Calculated properties

When ZnMg5O6 in R32, rhombohedral ((0001) in-plane biaxial strain of +0.5%) is calculated with r2SCAN meta-GGA, the lattice constant a is 6.049 Å, the lattice constant c is 12.58 Å, the density is 3.534 g/cm³, the mean distance to the nearest neighbour is 2.014 Å, the shortest distance from Mg to its first shell of neighbours is 2.011 Å and the longest distance from Mg to its first shell of neighbours is 2.097 Å.
We ran r²SCAN+rVV10 on NiCs2F5 in P4/mmm, tetragonal and found that its formation energy is -2.7 eV per atom.
When Ti3Ag4 in I4/mmm is calculated with PBEsol+SOC, the net magnetic moment is 0.1 μB per atom.
When PtRh2Cu3 in P3m1, trigonal (lattice parameters set to Ru3Rh2Pt values) is calculated with LDA+SOC, the density of states within about 0.2 eV of the Fermi level is 1.229 states/eV per atom and the largest spin moment on one atom is 0.029 μB.
We ran DFT-LDA on ZrHf3CN3 in I4mm, tetragonal and found that its density of states within about 0.2 eV of the Fermi level is 0.267 states/eV per atom.
We ran MS1 on Sn2BaTl2Te4 in C2/m, monoclinic and found that its volume is 37 Å³ per atom.
When Zn3PbS3Te in P3m1, trigonal is calculated with GW (G0W0@HSE06), the calculated band gap is 1.0 eV.
When Nb6AlIn2C3 in Cm is calculated with HSE06 hybrid DFT, the density of states within about 0.4 eV of the Fermi level is 0.312 states/eV per atom and the energy of mixing from Nb2InC and Nb2AlC in the R3m structure is 10.28 meV/atom.